Simulation summary

When cubic Nb3Sb2Te5 (space group Pn-3m, no. 224) is calculated with r2SCAN+rVV10, the formation energy is -0.5 eV per atom.
When tetragonal NiSmSb2 (space group P4/nmm, no. 129) is calculated with r2SCAN, the formation energy is -0.8 eV per atom.
When PtTe (space group P-3m1) is calculated with r2SCAN+D4, the formation energy is -0.2 eV per atom.
We ran r2SCAN on monoclinic BeSi34B2C36 (space group Cm, no. 8) and found that its formation energy is -0.2 eV per atom.
When orthorhombic Al4Ge3Sb4SiO24 (space group Pmm2, no. 25) is calculated with r2SCAN+rVV10, the formation energy is -2.3 eV per atom.
When KMn4O8 (space group I4/m) is calculated with PBEsol, the formation energy is -1.8 eV per atom.
We ran r2SCAN+rVV10 on cubic SnZr2N4 (space group Fd-3m, no. 227) and found that its formation energy is -1.2 eV per atom.
When tetragonal Sn2InCd4Li8SbTe16 (space group P-4, no. 81) is calculated with r2SCAN+rVV10, the formation energy is -0.6 eV per atom.